DFT results

r²SCAN+rVV10 predicts that orthorhombic Cs2HgBr3Cl in Pnma, No. 62 (window: 120 400) has a highest Γ-point phonon frequency without LO–TO splitting of 246 cm-1.
r²SCAN+U gives cubic Mg3NiO4 in Pm-3m, No. 221 a maximum local magnetic moment of 1.65 Bohr magnetons, a magnetization of 0.00 T and an energy of the lowest non-ferromagnetic order relative to the ferromagnetic state of -138 meV per magnetic atom.
HSE06, with r²SCAN's spin-orbit correction predicts that BaSn2O5 in Pbam (wavelength: 266, thickness: 1000, diameter: 30, bias: 2, gap: HSE06, bands: semilocal) has a calculated energy gap of the photodiode's absorbing layer of 3.22 eV.
HSE06 gives tetragonal Tl2PbTeCl2 in I4/mmm, No. 139 an assured DOS mass md* for electrons from HSE06 of 0.52 m_e and a HSE06 minimum same-k energy spacing from the lowest conduction band to the next near the conduction band minimum (up to 5 eV) of 0.63 eV.